DFT results

With DFT (PBEsol), we obtain for monoclinic CdRbClBr2 (P2_1/m) (+1.5% biaxial strain in the (001) plane, other dimensions held) (remark: without LO-TO splitting) a highest phonon wavenumber at q = 0 (without LO–TO splitting) of 247 cm⁻¹.
With DFT (PBEsol), we obtain for orthorhombic InLaSe3 (Pnma) (on the lattice of LaLuSe3) (remark: doubtful) a static dielectric constant ε_0 of 30.1.
Calculations on tetragonal ZnCu2Br4 (P-42m) with DFT (PBEsol) (remark: doubtful) yield a mean high-frequency relative permittivity of 4.936 and an isotropically averaged refractive index n(λ → ∞) of 2.222.
Calculations on tetragonal Tl2ZnSe4 (I-42m) with HSE06 hybrid DFT yield a theoretical band gap E_g of 0.79 eV.
Calculations on CuAu-ordered AlGaAs2 (P-4m2) (at 1 GPa) with DFT (PBEsol) yield a length of lattice vector a of 3.996 Å, a c of 5.638 Å, a density of 4.548 g cm⁻³, a mean nearest-neighbour distance of 2.445 Å, a minimum first-shell coordination distance d_min of As of 2.445 Å and a d_max from As to its first coordination shell of 2.445 Å.
With r2SCAN meta-GGA, we obtain for tetragonal PdRb2H2 (I4/mmm) a static dielectric constant ε_0 of 8.7.
Calculations on tetragonal Sn2RuNiLa (I-4m2) with HSE06 hybrid DFT yield a mean atomic volume of 21.3 Å3/atom.
With HSE12s, we obtain for ZrIrAgAl (F-43m) a lowest optical-branch frequency at the BZ center (negative for an imaginary mode) of 65.08 cm⁻¹.
With PET-MAD-S 1.6 (machine-learned potential), we obtain for rhombohedral In7As2P5 (R3m) (remark: without LO-TO splitting) a highest phonon wavenumber at q = 0 (without LO–TO splitting) of 329 cm⁻¹.
Calculations on tetragonal In2PdZr (P4/mmm) with PBEsol+SOC yield a DOS within ~0.2 eV of E_F of 0.417 states/eV per atom and a mean Fermi velocity ⟨v_F⟩ of 5.933 10⁵ m/s.
Calculations on tetragonal HgCdS2 (P-4m2) (at 4 GPa) with CHGNet 0.3.0 (machine-learned potential) yield a lowest optical-branch frequency at the BZ center (negative for an imaginary mode) of 22.37 cm⁻¹.
Calculations on tetragonal AgPd5Te (P4/mmm) with HSE06 hybrid DFT yield a compression modulus of 135 GPa.
Calculations on monoclinic SnPb2I6 (C2/m) with HSE06 hybrid DFT yield a theoretical band gap E_g of 2.63 eV.
Calculations on rhombohedral Zn3Hg2STe4 (R3m) with DFT (PBEsol) yield an E_form of -0.30 eV per atom.
With r2SCAN meta-GGA, we obtain for monoclinic PbNa2GeSe4 (Cm) (+2.25% biaxial strain in the (010) plane) a theoretical direct gap E_g,dir of 1.774 eV.
Calculations on Y2Pd2PBiO2 (P4mm) with HSE06 hybrid DFT yield a theoretical band gap E_g of 0.00 eV.
Calculations on rhombohedral FeMgF6 (R-3) (+1.6% biaxial strain in the (0001) plane) with r2SCAN meta-GGA yield a density of 3.260 g cm⁻³, a mean nearest-neighbour distance of 1.852 Å, a minimum first-shell coordination distance d_min of Mg of 1.985 Å and a d_max from Mg to its first coordination shell of 1.985 Å.
Calculations on orthorhombic VK3O4 (Imm2) with HSE06 hybrid DFT yield a theoretical band gap E_g of 4.53 eV.
Calculations on hexagonal AlV4MgC2 (P-6m2) with vdW-DF-C09 yield a mean atomic volume of 12.4 Å3/atom.
With PBE0, we obtain for monoclinic AlIn2P2Sb (Cm) a theoretical band gap E_g of 1.72 eV.
Calculations on LiSeSbS (Pm) with PET-OMAD-S (machine-learned potential) yield a mean atomic volume of 22.0 Å3/atom.
With PET-MAD-S 1.6 (machine-learned potential), we obtain for tetragonal GaCuGe (P4/nmm) a mean atomic volume of 16.4 Å3/atom.
Calculations on Sc2TeSe3 (P1) (-4.5% biaxial strain in the (010) plane) with r2SCAN meta-GGA (remark: without LO-TO splitting) yield a highest phonon wavenumber at q = 0 (without LO–TO splitting) of 297 cm⁻¹.
With PET-OMat-S (machine-learned potential), we obtain for tetragonal Ru3NbSi2 (P4/mmm) an E_form of -0.51 eV per atom.
Calculations on tetragonal Be2Li2PAs (P4mm) with PET-OMAD-S (machine-learned potential) yield a shear modulus (VRH average) of 41.14 GPa, a Hill-averaged Young's modulus of 100.8 GPa, a c11 of 158.3 GPa, a c12 of 20.32 GPa, a c13 of 22.24 GPa and a c33 of 109.2 GPa.
With rVV10, we obtain for hexagonal SnCdS2 (P6_3mc) an electron effective mass m* of 0.33 mₑ.
Calculations on rhombohedral BiIn2RbI6 (R3) with vdW-DF3-opt2 yield a mean atomic volume of 47.3 Å3/atom.
With r2SCAN meta-GGA, we obtain for BeCd3Se2Te2 (Fmm2) an average bond length from Cd to its 4 closest atoms of 2.749 Å.
Calculations on rhombohedral GeSi5C6 (R3) with DFT (PBEsol) yield a lowest optical-branch frequency at the BZ center (negative for an imaginary mode) of 218.3 cm⁻¹, a mean high-frequency relative permittivity of 7.316, an isotropically averaged refractive index n(λ → ∞) of 2.705 and an extraordinary minus ordinary refractive index of 0.065.
With r²SCAN+SOC, we obtain for full-Heusler SnPd2Sc an E_form of -0.90 eV per atom.
Calculations on trigonal Ga3InPSb3 (P3m1) (-3% uniaxial strain along [1-100], other dimensions held) with r2SCAN meta-GGA yield a lowest optical-branch frequency at the BZ center (negative for an imaginary mode) of 31.37 cm⁻¹.
With r2SCAN meta-GGA, we obtain for Pb2SnSSe2 (P-3m1) (+2% biaxial strain in the (10-10) plane) a mean atomic volume of 28.4 Å3/atom.